First-principles data

* monoclinic Ni3PdSi4 (Pm, monoclinic): DFT-r2SCAN ρ 6.48 g/cm³, energy relative to competing phases 33 meV atom⁻¹, cohesive energy of the solid 5.05 eV/atom, D(E_F) 0.26 per eV per atom
* Sr4Ti4O11 (Amm2): r2SCAN+DMFT at 600 K with no U on the anions DMFT optical conductivity integrated up to 0.5 eV, normalized to the band-structure value 58 %, visible light transmittance of a 10 nm film (DMFT) 80 %, DMFT solar absorptance of a flat metal surface 83 %, DMFT absorption coefficient at 633 nm 13.8 per μm, 633 nm optical reflectivity within DMFT 16 %, calculated paramagnetic-state gap in the dynamical mean-field theory calculation of optical properties 0.0 eV